DFT results

trigonal magnesium iridium oxide (MgIr₂O₆) (#150) by DFT (r2SCAN) → mean absorption cross section per unit volume of a small sphere in water at wavelengths from 400 to 700 nm 25.3 μm² per μm³
monoclinic Li₄VO₄F (#9) by DFT (r2SCAN) → lattice thermal conductivity along the most conductive direction at 300 K (BTE, r2SCAN) 6.70 W m⁻¹ K⁻¹
trigonal bismuth cadmium sulfide (Bi₄CdS₇) (#164) by r2SCAN+rVV10 → shear modulus G 22 GPa, Young's modulus (Y) 55 GPa
Tl2AgBrCl2 (P1) by r2SCAN with the gap of HSE06, with independent particles → optical constant k of the film at 193 nm 1.40, film RI at 193 nm 2.35
In3AsS3 (Cm) by Boltzmann equation in r2SCAN+rVV10 → off-diagonal fraction κ_OD/κ_L at 300 K (BTE, r2SCAN) 3.09 %, anisotropy factor κ_lat(max)/κ_lat(min) at T = 300 K from the BTE with the r2SCAN meta-GGA 2.92, minimum over directions of the lattice thermal conductivity κ_l at 300 K from r2SCAN Boltzmann transport 1.27 W m⁻¹ K⁻¹, average phonon linewidth-to-frequency ratio at 300 K from the Boltzmann transport equation with r2SCAN 2.55 %, orientation-averaged phonon thermal conductivity at 300 K from r²SCAN Boltzmann transport calculations 2.48 W m⁻¹ K⁻¹
monoclinic La₂BeGeO₆ (#5) by DFT (r2SCAN) → density 5.66 g/cc, E_hull (compound itself excluded from the hull) 92 meV atom⁻¹, cohesion energy 6.27 eV/atom
TiNiGe half-Heusler, temperature: 300 by Boltzmann equation in r2SCAN → r2SCAN direction-averaged lattice thermal conductivity κ_L at 300 K 26.1 W m⁻¹ K⁻¹, minimum over directions of the lattice thermal conductivity κ_l at 300 K from r2SCAN Boltzmann transport 26.09 W m⁻¹ K⁻¹, anisotropy factor κ_lat(max)/κ_lat(min) at T = 300 K from the BTE with the r2SCAN meta-GGA 1.00, average phonon linewidth-to-frequency ratio at 300 K from the Boltzmann transport equation with r2SCAN 0.30 %, off-diagonal fraction κ_OD/κ_L at 300 K (BTE, r2SCAN) 0.30 %
triclinic gallium aluminum oxide (Ga₃Al₅O₁₂) (#1) by hybrid DFT (HSE06) → computed electronic band gap 5.44 eV
rhombohedral gallium aluminum nitride (GaAlN₂) (#160) by DFT (r2SCAN) → computed min. direct gap 3.21 eV
Mg5Pd5Sb (Pmm2), (001) surface by r2SCAN+rVV10 → surface energy γ 1.13 J/m²
tetragonal MgGa₂GeSb₄ (#82) by hybrid DFT (HSE06) → computed min. direct gap 0.29 eV
Re4Os2Ir (Cmcm) by DFT (r2SCAN) → shear modulus G 245 GPa, Young's modulus (Y) 612 GPa